Computed values

formula	method	remark	d_min(adatom–Ta) at the saddle point of the lowest-energy hopping path [angstrom]	height above the topmost atom of the clean surface at the saddle point of the lowest-barrier hop [angstrom]	Bader charge at the saddle point of the lowest-barrier hop [e]	abs(μ_spin) on the adatom (Hirshfeld, easiest-hop saddle) [μ_B]
a single Mo adatom on bare θ-TaN(0001), ending in Ta	rev-vdW-DF2	-	2.47	1.92	-0.37	0.00
C monomer on Ta(110)	r²SCAN+rVV10	the saddle lies beneath the surface	1.96	-0.45	-1.74	0.00